Computed values

Compound	Symmetry	System	Functional	Result
chalcopyrite CuGaS₂	-	Ni substitutional on Cu (Ni_Cu)	the study of a defect (r2SCAN, along one configuration coordinate)	defect's Huang-Rhys factor 6.0; room-temperature width of the acceptor's emission band 0.23 eV
PdP₄F₁₂	I-43m	O substitutional on F (O_F)	the study of a defect (r2SCAN+rVV10, along one configuration coordinate)	defect's Huang-Rhys factor 12.8; room-temperature width of the acceptor's emission band 0.64 eV
CdZnBe₃S₅	P1	P substitutional on S (P_S)	the study of a defect (r2SCAN+rVV10, along one configuration coordinate)	defect's Huang-Rhys factor 8.3; room-temperature width of the acceptor's emission band 0.37 eV
AgCdBeAlS₄	Pc	Pd substitutional on Ag (Pd_Ag)	the study of a defect (r2SCAN+rVV10, along one configuration coordinate)	defect's Huang-Rhys factor 11.0; room-temperature width of the acceptor's emission band 0.36 eV
scheelite LuVO₄	-	N substitutional on O (N_O)	the study of a defect (r2SCAN, along one configuration coordinate)	defect's Huang-Rhys factor 12.3; room-temperature width of the acceptor's emission band 0.65 eV
Li₄Zn₃S₅	I-4m2	P substitutional on S (P_S)	the study of a defect (r2SCAN, along one configuration coordinate)	defect's Huang-Rhys factor 10.0
AlPaO4	I41/amd	N on O's site	the study of a defect (r2SCAN, along one configuration coordinate)	defect's Huang-Rhys factor 25.6
RbGaS₂	C2/c	Zn substitutional on Ga (Zn_Ga)	the study of a defect (r2SCAN+rVV10, along one configuration coordinate)	defect's Huang-Rhys factor 34.0